DFT results

crystal  symmetry  system  method  remark  result
MoSeTe  Pmma, #51  2D sheet, 1L  PBE+D3(BJ)  -  directional harmonic mean hole mass ⟨1/m_h*⟩⁻¹ 0.706 m_0
Bi4SSb4Se6Te5  Pm, #6  -  PBE+D3  -  directional harmonic mean hole mass ⟨1/m_h*⟩⁻¹ 0.168 m_0
Sc5InN6  C2/m  -  DFT-PBE  -  directional harmonic mean hole mass ⟨1/m_h*⟩⁻¹ 0.477 m_0
α-magnesium dichloride  -  -  WC  -  directional harmonic mean hole mass ⟨1/m_h*⟩⁻¹ 1.232 m_0
PtS4Se2Zr2  -  2D sheet  DFT-r2SCAN  -  directional harmonic mean hole mass ⟨1/m_h*⟩⁻¹ 0.453 m_0; ΔE_mix vs. isostructural 2D Zr3Se2S4 and 2D Pt3Se2S4 82.32 meV per atom
Ga6As3PN2  P1  -  r²SCAN+rVV10  doubtful  directional harmonic mean hole mass ⟨1/m_h*⟩⁻¹ 0.468 m_0
BiSbSe2Te  R3m  -  r²SCAN+D4  -  directional harmonic mean hole mass ⟨1/m_h*⟩⁻¹ 0.123 m_0
AsIn6P4Sb  C222, #21  -  DFT-r2SCAN  -  directional harmonic mean hole mass ⟨1/m_h*⟩⁻¹ 0.104 m_0; G_Hill 30.65 GPa; Young's modulus (Voigt–Reuss–Hill average) 78.80 GPa; formation energy referenced to the I-4m2 phases of In3P2As and In3P2Sb 2.640 meV per atom; ν (Hill average) 0.286; empirical-model Hv 4.627 GPa